First-principles data

When an Ag-on-Si substitution in quartz (SiO<sub>2</sub>) (P3<sub>2</sub>21) (overall spin moment 1 μB when the defect charge is 0, 0 μB when it is -1) is calculated with DFT-HSE06 (remark: a lower electronic state was found; such values missed their lab check), the emission width at 0 K (electron capture at charge 0) is 0.49 eV and the emission width at 0 K (hole capture at charge -1) is 0.51 eV.
We ran DFT-r2SCAN on an interstitial N atom paired with a Ti-on-Hf substitution in monoclinic HfO<sub>2</sub> (P2<sub>1</sub>/c) (charge +2, C1 symmetry, local vibrational mode: the highest of 2) (remark: its lab check passed, but had no case like this) and found that its isotope shift of the harmonic wavenumber (¹⁵N in place of ¹⁴N at the defect's N) is -22.7 cm-1.